Q: What does r²SCAN+D3(BJ) give for W substituting for Ge in Zr3GeO8 [I-42m] (1 in 4)?
A: The total spin magnetic moment of the cell is 2 Bohr magnetons and the largest atomic spin magnetic moment is 0.984 Bohr magnetons.

Q: What does r2SCAN meta-GGA give for the point defect Sb_Cu in 2H-cuprous aluminate [P6₃/mmc, #194] (1 of 8 replaced) (remark: doubtful: the moment doesn't fit the electron count, so bands are partly filled on this k-mesh)?
A: The total spin magnetic moment of the cell is 0.877 Bohr magnetons and the largest atomic spin magnetic moment is 0.157 Bohr magnetons.

Task: estimate the r2SCAN meta-GGA result for Zn₅HgSe₄Te₂ [P31m, #157].
Answer: heat of formation -0.64 eV per atom

Task: estimate the vdW-DF-cx result for the (110) Sr₅N₂Se₂ surface [C2/m, #12] (9.2 Å thick).
Answer: calculated band gap 0.87 eV

Task: estimate the HSE06+D3 result for the point defect Co_In in beta-indium monoselenide [P6₃/mmc, #194] (1 of 16 replaced).
Answer: lattice parameter along the a axis 4.031 Å, length of lattice vector c 16.98 Å, avg. dopant–NN distance (4 neighbors) 2.508 Å and change in average atomic volume -1.197 %

Q: What does DFT (PBEsol) give for the point defect Nᵢ⁰ in SrAgSi [I4̄m2, #119] (30-atom simulation cell, with respect to the elemental phases)?
A: The E_f is -1.14 eV.

Q: What does DFT (PBEsol) give for the (010) AgInSTe surface [Cc, #9] (13.0 Å thick)?
A: The surface energy σ is 0.34 J m-2.

Task: estimate the HSEsol result for TiGa₂ [I4₁/amd, #141].
Answer: DOS within ~0.4 eV of EF 0.297 states/eV per atom

Task: estimate the rMS-RPBEl result for Cs₄HF₂Br [Pmmm, #47] (remark: doubtful).
Answer: harmonic average of the effective mass of holes over crystal directions 1.627 m_e

Task: estimate the r²SCANh result for the point defect As_O in double perovskite MgLa₂GeO₆ (1 of 18 replaced) (remark: doubtful).
Answer: total spin magnetic moment of the cell 0.500 Bohr magnetons and largest atomic spin magnetic moment 0.223 Bohr magnetons

Task: estimate the r2SCAN meta-GGA result for the (001) surface of FeAl [Imma] (8.2 Å film).
Answer: DOS within ~0.2 eV of EF 0.477 states/eV per atom, spin polarisation near the Fermi level -18.21 % and largest atomic spin magnetic moment 2.754 Bohr magnetons

Task: estimate the DFT (PBEsol) result for Sc₅MnCu₄ [P4/mmm, #123].
Answer: DOS within ~0.2 eV of EF 0.909 states/eV per atom, spin polarisation near the Fermi level -27.37 %, G_Hill 40.56 GPa, aggregate Young's modulus Y (VRH) 106.5 GPa, elastic tensor component C11 132.9 GPa and elastic tensor component C12 83.33 GPa

Task: estimate the SG4 result for the point defect Sb_Sn (site 1 of 2) in Au₃In₄Sn₂ [P3m1, #156] (1 of 8 replaced) (remark: doubtful).
Answer: substitution energy E_sub 0.42 eV

Task: estimate the r2SCAN meta-GGA result for LaZnAs2 [P4/nmm].
Answer: atomic volume 22.3 Å3/atom

Q: What does DFT (PBEsol) give for the (100) surface of SrLa4Pt4 [I4/m] (9.5 Å film)?
A: The surface energy σ is 0.75 J m-2.

Task: estimate the TM result for Sc₂ZrPd [P4/mmm, #123] (remark: doubtful: it includes the strain energy of another functional's geometry).
Answer: heat of formation -0.39 eV per atom

Q: What does r2SCAN meta-GGA give for the point defect P_B⁰ (site 5 of 6) in B₆N₃P₂As [P3m1, #156] (48-site supercell)?
A: The DOS within ~0.4 eV of EF is 0.098 states/eV per atom.

Task: estimate the DFT-LDA result for the point defect Ga_P⁰ (site 3 of 3) in Ga₆P₅Sb [Cm, #8] (36-atom simulation cell, with respect to the elemental phases) (remark: doubtful: it includes the strain energy of another functional's geometry).
Answer: E_f 1.46 eV

Q: What does r²SCAN+rVV10 give for the point defect Ni_Al⁰ (next to 6 Al, 6 Ni and 2 Rh) in RhNi₄CuAl₆ [Amm2, #38] (24-site supercell)?
A: The DOS within ~0.4 eV of EF is 0.439 states/eV per atom.

Task: estimate the DFT (PBEsol) result for the (101) surface of Ca5PdAg4 [P4/mmm] (7.1 Å film).
Answer: DOS within ~0.2 eV of EF 0.469 states/eV per atom

Task: estimate the PET-MAD-S 1.6 (machine-learned potential) result for the point defect S_Se⁰ (next to 3 Pb and 3 Sn) in Pb₃Sn₂S₃Se₂ [Cm, #8] (30-atom simulation cell, with respect to the elemental phases).
Answer: E_f -0.08 eV

Q: What does WC give for Cu2BiSbS2F4 [Amm2] (remark: doubtful: it includes the strain energy of another functional's geometry)?
A: The heat of formation is -1.24 eV per atom.

Q: What does DFT-LDA give for the point defect Cd_Mg⁰ in MgCdZn₂O₄ [P2/m, #10] (32-atom simulation cell, with respect to the elemental phases) (remark: doubtful: it includes the strain energy of another functional's geometry)?
A: The E_f is 3.21 eV.

Task: estimate the rVV10 result for a two-dimensional crystal of 14H-lead(II) iodide (3-layer).
Answer: ionisation energy 6.28 eV